Task: estimate the rev-vdW-DF2 result for the reaction Hf(CH3)(NH2)Cp2* → Hf(NH2)Cp2* + CH3* on Hf/N-terminated HfN(100) (remark: this method missed its lab check).
Answer: activation energy from the adsorbed reactant 0.63 eV

Task: estimate the optB88-vdW//rev-vdW-DF2 result for the reaction Al(CH3CH(CH2)CH3)2(Me-amd)* → Al(CH3CH(CH2)CH3)(Me-amd)* + CH3CH(CH2)CH3* on Al-terminated Ni2Al3(10-11) (Me-amd: N,N'-dimethylacetamidinate) (remark: the same calculation in rev-vdW-DF2 missed its lab check; the barrier may be too low, as DFT didn't follow the whole path).
Answer: activation energy from the adsorbed reactant 0.52 eV and saddle-point energy with respect to the gaseous reactant -2.02 eV

Q: What does optB88-vdW//rev-vdW-DF2 give for the reaction CO* → C* + O* on Si-terminated NiSi2(111) precovered with 7.8 CO per nm² (cell cross-section 1.15 nm^2) (remark: the same calculation in rev-vdW-DF2 missed its lab check on clean surfaces' barriers; the surface itself rearranges; an adsorbed state may be short-lived; the layer has a lower arrangement that the search missed; the layer is metastable)?
A: The activation energy from the adsorbed reactant is 1.44 eV.

Q: What does RPBE//rev-vdW-DF2 give for SiH₂I₂* dissociating to SiH₂I* and I* on δ-Ni₂Si(100) (b < a < c), Ni-terminated and precovered with 22.9 Ni/nm² (cell cross-section 1.05 nm^2) (remark: it may split as it lands; the saddle is mainly another motion than the bond's breaking; further bonds break past the saddle)?
A: The activation energy from the adsorbed reactant is 0.13 eV.

Q: What does RPBE//rev-vdW-DF2 give for HF* → F* + H* on F-precovered Ru(0001) (11.8 F atoms/nm²) (cell cross-section 1.02 nm^2) (remark: an adsorbed state may be short-lived)?
A: The activation energy from the adsorbed reactant is 1.78 eV.

Q: What does RPBE//rev-vdW-DF2 give for Ni adatom formation via Ni(CH₃C(CH₂)CH₃)* → Ni* + CH₃C(CH₂)CH₃* on the Al-terminated (100) face of NiAl (remark: the barrier may be too low, as DFT didn't follow the whole path)?
A: The activation energy from the adsorbed reactant is 1.04 eV.

Task: estimate the optB88-vdW//rev-vdW-DF2 result for the reaction Ti(CH3)(Cp)* → Ti(CH3)* + (Cp)* on Si/Ti-terminated C54-TiSi2(131) (axes a < b < c) (remark: the same calculation in rev-vdW-DF2 missed its lab check; the saddle has no imaginary mode on a rigid slab; the surface itself rearranges; the barrier may be too low, as DFT didn't follow the whole path; a much lower path may exist; DFT didn't follow the whole path).
Answer: activation energy from the adsorbed reactant 1.74 eV

Q: What does rev-vdW-DF2 give for the reaction Ru(tmm)(CO)3* → Ru(CH2C(CH)CH2)(CO)3* + H* on Al-terminated RuAl(100) precovered with 22.3 Ru per nm² (1.61 nm² cell, tmm: trimethylenemethane) (remark: this method missed its lab check on clean surfaces' barriers; an adsorbed state may be short-lived; it may split as it lands; the program warned about an electronic state; the search may have missed a lower arrangement of the layer)?
A: The activation energy from the adsorbed reactant is 0.41 eV.

Q: What does optB88-vdW//rev-vdW-DF2 give for the reaction AlH3(N(CH3)3)* → AlH2(N(CH3)3)* + H* on Rh(111) precovered with 2.5 Me-amd per nm² (1.57 nm² cell, Me-amd: N,N'-dimethylacetamidinate) (remark: the same calculation in rev-vdW-DF2 missed its lab check on clean surfaces' barriers; it may split as it lands)?
A: The activation energy from the adsorbed reactant is 0.11 eV.

Q: What does r2SCAN+rVV10//rev-vdW-DF2 give for the reaction AlI3* → AlI2* + I* on Al/Ir-terminated IrAl(110) precovered with 2.9 PF3 per nm² (1.02 nm² cell) (remark: the same calculation in rev-vdW-DF2 missed its lab check on clean surfaces' barriers; an adsorbed state may be short-lived; the saddle has no imaginary mode on a rigid slab; the layer rearranges into a higher form than its reference, and a lower one may exist)?
A: The activation energy from the adsorbed reactant is 0.01 eV.

Task: estimate the optB88-vdW//rev-vdW-DF2 result for the reaction Zr(N(CH3)2)2(Cp)* → Zr(N(CH3)2)2* + (Cp)* on Al-terminated D023-ZrAl3(110) (remark: the same calculation in rev-vdW-DF2 missed its lab check; the saddle has no imaginary mode on a rigid slab).
Answer: activation energy from the adsorbed reactant 2.37 eV

Task: estimate the r2SCAN+rVV10//rev-vdW-DF2 result for CH₂N* → CH₂* + N* on θ-CuAl₂(101) (Al/Cu-terminated) (remark: the same calculation in rev-vdW-DF2 missed its lab check).
Answer: activation energy from the adsorbed reactant 1.38 eV

Task: estimate the optB88-vdW//rev-vdW-DF2 result for the reaction Ti(CH2)(CH3)Cp2* → Ti(CH3)Cp2* + CH2* on N/Ti-terminated TiN(100) (remark: the same calculation in rev-vdW-DF2 missed its lab check; the barrier may be too low, as DFT didn't follow the whole path).
Answer: activation energy from the adsorbed reactant 1.29 eV

Task: estimate the RPBE//rev-vdW-DF2 result for CHCHCCHCO(ads) → CHCHCCHC(ads) + O(ads) on the Ir(100) surface.
Answer: activation energy from the adsorbed reactant 1.29 eV

Q: What does RPBE//rev-vdW-DF2 give for the reaction IrCl(CO)3* → IrCl(CO)2* + CO* on Si-terminated IrSi(011) (axes b < a < c) precovered with 3.8 N(CH3)2 per nm² (cell cross-section 1.57 nm^2) (remark: it may split as it lands; the saddle has no imaginary mode on a rigid slab; the reactant is unbound in this method, so this means little; the top lies below the separated reactants or products)?
A: The activation energy from the adsorbed reactant is -0.01 eV.

Task: estimate the rev-vdW-DF2 result for the reaction Ta((CH3)3CN)(N(CH3)2)2(NH2)* → Ta((CH3)3CN)(N(CH3)2)(NH2)* + N(CH3)2* on N-terminated ε-TaN(10-11) (remark: this method missed its lab check).
Answer: activation energy from the adsorbed reactant 0.42 eV